DFT results

At the RPBE on r2SCAN+rVV10 geometries level, Hf adatom on a free-standing 1H-WSe₂ monolayer with two neighbouring V_Se2 column vacancies, top and bottom Se missing in each (remark: the same calculation in r2SCAN+rVV10 missed its lab check; at its deepest site the atom has taken the place of one W, which it pushed off) shows a binding strength at the deepest site, measured from the isolated atom (positive if bound) of 5.15 eV and an energy at the most stable site relative to an adatom on the pristine sheet of -4.17 eV. According to HSE06+rVV10 on r2SCAN+rVV10 geometries, one Sc atom on suspended single-layer 1H-MoSe₂ with a vacancy cluster of one Mo plus three nearest-neighbour Se atoms, cut from the top face (remark: the same calculation in r2SCAN+rVV10 missed its lab check) has a binding strength at the deepest site, measured from the isolated atom (positive if bound) of 6.38 eV and an energy at the most stable site relative to an adatom on the pristine sheet of -4.77 eV.